Simulation summary

DFT-PBEsol run on antipolar Pbca Hf₀.₅Zr₀.₅O₂ co-doped with 3.12% Y and 3.12% Sc on the cation sublattice and charge-compensated by 1.56% vacancies on the O sublattice, no applied stress, one SQS realization with cell contents Hf₁₅Zr₁₅YScO₆₃ (remark: not checked against measurements) finished: shortest edge of the pseudocubic cell = 5.018 Å, middle edge of the pseudocubic cell = 5.079 Å, longest edge of the pseudocubic cell = 5.235 Å
PBEsol ΔSCF on r2SCAN+rVV10 geometries run on Si(100)-p(2×2) (clean, buckled dimers), C atom (bonded to H and 2 C; one of 2 alike) of intact adsorbed Pt(MeCp)Me3, adsorbed at a surface density of 0.85 × 10¹⁴ per cm² (remark: its lab check passed, but had no case like this; partly dissociated, with a bond stretched by over 18%; at best metastable, as a reacted form is lower; less sure, as electrons probably drifted into a level that the hole pulls down) finished: core-level C 1s binding energy (from the vacuum level of the adsorbate-free surface, calibrated to one measured line) = 288.99 eV
DFT-r2SCAN run on a-InGaZnO₄ at a low density of 5.53 g/cm³, O atom (bonded to 1 In, 1 Ga and 1 Zn; 2.78 Å from the defect) at an O vacancy (charge 0; the missing O was bonded to 1 In, 2 Ga and 1 Zn; nearest metals Ga at 1.7 Å, Zn at 1.8 Å, In at 2.4 Å, Ga at 2.5 Å and Ga at 3.4 Å) (remark: such values missed their lab check; a learned potential made the glass) finished: quadrupole coupling C_Q of ¹⁷O = 4.70 MHz, field-gradient asymmetry η = 0.50
DFT-r2SCAN run on additional Al atom dissolved in a-SiC:H (42% H), q = 0, ensemble mean over amorphous models, lowest-energy site in each (remark: the glass is a bond-switching model) finished: net spin moment = 1 μB
transition-state theory on rev-vdW-DF2//r2SCAN+rVV10 run on bare Cu(111) slab, reaction [C4H9S]* + Hf(OiPr)4 → OiPr* + [C4H9S]Hf(OiPr)3* (Hf(OiPr)4 = tetraisopropoxohafnium) at a full inhibitor layer of butanethiol (bound by BuSH → C4H9S* + ½ H2; 6.1 per nm²), 1.48 nm² supercell, gas pressure 10 Pa (remark: not checked against measurements; a higher saddle may lie on the way; a surface atom is drawn up, over an unknown barrier; an inhibitor lifts off the surface, over an unknown barrier; an unconfirmed saddle; with estimated vibrations) finished: log10 of the rate constant of the reaction from the adsorbed state in s⁻¹ (250 °C) = -13.7
ωB97M-V//r2SCAN+rVV10 run on amorphous HfO₂ with a surface OH concentration of 6.7 × 10¹⁴ cm⁻², etch step *Hf + *OH + HF(g) + H2O(g) → *Hf-F + H2O(g) + H2O(g) (HF turning OH into H2O, with H2O as the proton's relay), 1.19 nm² supercell (remark: not checked against measurements; a better way to the gas may need less; one patch of a glass that a learned potential made; the barrier may be largely the molecule's release from another site) finished: overall barrier (largest rise from any state to a later one, desorption included) = 1.14 eV
PBEsol on rescaled r2SCAN geometries run on TaN [P6̄2m, No. 189], fluorine trapped by the nitrogen vacancy (remark: not checked against measurements) finished: log10 of the vacancies per host atom needed to trap half of the F (100 °C) = -4.9, log10 of the vacancies per host atom needed to trap half of the F (400 °C) = -3.2, log10 of the vacancies per host atom needed to trap half of the F (800 °C) = -2.4
PBEsol (partly with r2SCAN force constants) + T-matrix and Boltzmann transport run on zinc-blende SiC, Zn substitutional on C (Zn_C), q = +4, Zn displaced from the lattice site on relaxation, similar to a vacancy–interstitial complex, without phonon–carrier scattering (remark: the same calculation in r2SCAN missed its lab check on dopants that give free carriers; the defect's scattering is probably a little low; may not be converged in the phonon mesh; rough, as it's largely extrapolated to long waves; from a small supercell, whose images affect the defect strongly) finished: lattice thermal conductivity at 300 K (1e21 defects/cm³) = 53.6 W/(m K)